DFT results

crystal; symmetry; case; functional; remark; phonon thermal conductivity in the a direction inside one 100 nm grain [W/mK]; grain-interior phonon thermal conductivity parallel to b at 100 nm grain size [W/mK]; κL ∥ c (within one 100 nm grain) [W/mK]
fibrous red phosphorus; P-1; at 600 K; r²SCAN+rVV10; -; 1.6; 4.5; 1.4
Ga(SO4)F; C2/c; at 600 K; DFT (r2SCAN); -; 2.6; 1.4; 2.3
yttrium francisite (YCu3O2(SeO3)2Cl); -; at 300 K; DFT (r2SCAN); -; 1.3; 1.4; 0.82
HfTaO3N; P2_1; at 300 K; DFT (r2SCAN); -; 7.4; 9.1; 7.2
KSmS2; R-3m; at 600 K; r²SCAN+rVV10; -; 2.2; 2.2; 0.91
Ga2Se3; I41md; at 600 K; r²SCAN+rVV10; -; 0.96; 0.96; 0.71
GeRuS; Pmn2_1; at 600 K; DFT (r2SCAN); -; 4.2; 5.1; 5.7
Sr6TeSe3S2; C2/m; at 600 K; r²SCAN+rVV10; -; 1.6; 2.0; 1.8
Ca2Ag3TaO6; C2/m; at 600 K; DFT (r2SCAN); -; 2.0; 2.0; 3.5
LaMo3(BO3)4; R32; at 300 K; r²SCAN+U; -; 2.3; 2.3; 2.7
cobalt metastannate; R-3; at 600 K; r²SCAN+U; -; 3.8; 3.8; 3.2
potassium tetrafluoropalladate(II); C2/m; at 300 K; DFT (r2SCAN); -; 1.2; 1.9; 1.2
BaCuSi2P3; P2_1/m; at 300 K; DFT (r2SCAN); -; 1.4; 1.7; 0.92
Dy3CuGeS7; P6_3; at 300 K; DFT (r2SCAN); -; 1.2; 1.2; 1.6
BaVO2(PO4); P2_1/c; at 600 K; DFT (r2SCAN); -; 0.78; 1.2; 1.2
magnesium selenate; Cmce; at 300 K; DFT (r2SCAN); -; 2.0; 1.9; 2.0
manganese oxyhydroxide; Pnma; at 600 K; r²SCAN+U; -; 2.5; 16; 3.8
Ga2Se2S; Cc; at 300 K; DFT (r2SCAN); -; 2.1; 1.8; 3.0
scandium(III) selenide; Immm; at 300 K; DFT (r2SCAN); -; 5.6; 5.4; 2.3
Mn2SnS6; C2/m; at 600 K; r²SCAN+rVV10; -; 1.5; 8.4; 2.7
Bi4In2S9; P-3c1; at 300 K; r²SCAN+rVV10; -; 1.0; 1.0; 1.1
La3AlCrSe7; P1; at 300 K; r²SCAN+rVV10; -; 0.67; 0.50; 0.52
La2CoInO6; P2_1/c; at 300 K; r²SCAN+U; -; 3.0; 2.7; 3.0
MgPt(BO3)2; R-3; at 600 K; DFT (r2SCAN); -; 9.7; 9.7; 4.7
RbNdTe2; R-3m; at 300 K; r²SCAN+rVV10; -; 2.4; 2.4; 1.5
hafnium selenite; P2_1/c; at 300 K; DFT (r2SCAN); -; 1.4; 1.1; 0.79
Ca2(CN2)F2; P-3m1; at 600 K; DFT (r2SCAN); -; 3.4; 3.4; 2.3
Rb2HgO2; I4/mmm; at 300 K; DFT (r2SCAN); -; 1.3; 1.3; 2.6
GeTa2O6; Cc; at 600 K; DFT (r2SCAN); -; 1.8; 2.3; 3.1
BaRu6O12; P4/n; at 300 K; DFT (r2SCAN); "metallic, and in good metals electrons carry most of the heat; the lattice part leaves out scattering by electrons, so may be too high"; 2.4; 2.4; 7.2
DyCrO3; Pnma; at 300 K; r²SCAN+U; -; 5.3; 5.1; 4.9
InGeSe3; P-31m; at 600 K; r²SCAN+rVV10; -; 1.7; 1.7; 0.42